First-principles data

crystal, symmetry, method, remark, me* [m₀]
Sn2SSe3, P21/m, PBE+D3(BJ), -, 0.30
defect stannite ZnIn2Se4, I-42m, r²SCAN, -, 0.14
Cd9Zn2HgS12, Cm, GGA-PBE, -, 0.12
La2YLuO6, P3m1, GGA-PBEsol, -, 1.01
YSc2In2N5, Immm, GGA-PBEsol, doubtful, 0.63
Hf2SnSiO8, I-4m2, GGA-PBE, -, 0.54
Sc2YAlSi4O14, C2, WC, doubtful, 5.33
Ga3P3H2, R3m, PBE+D3(BJ), -, 0.21